Computed values

- C-type yttrium sesquioxide, N substituting for O paired with the Y vacancy, charge 0, spin 1, on the Y site with 6 O at a mean 2.28 Å, about C1 symmetry, nucleus: Y with 5 O at 2.18 to 2.31 Å and 1 N at 2.75 Å, 2.75 Å from the atom with the most spin: DD-PBE0 on HSE06 geometries (remark: the isotropic part lacks core polarization) isotropic part of the ⁸⁹Y hyperfine tensor -4.88 MHz, ⁸⁹Y dipolar hyperfine coupling constant T (A∥ = A_iso + 2T) -1.05 MHz